DFT results

O6RuSr2Ta (space group P4/mmm), -0.8% isotropic strain within the (001) plane
functional: SevenNet-0 (machine-learned potential)
strain energy per atom: 1.601 meV per atom
mean in-plane stress (negative in compression): -2.488 GPa

MoReTe4 (space group R3m)
functional: r2SCAN+rVV10
density of states within about 0.2 eV of the Fermi energy: 0.674 states/eV per atom

CaCrLu2O6 (space group R-3), in the unit cell of CaLa2CrO6
functional: PBE
net magnetic moment μ: 0.20 μB/atom

Ag3Cu3In2 (space group Pm)
functional: WC
density of states within about 0.2 eV of the Fermi energy: 0.293 states/eV per atom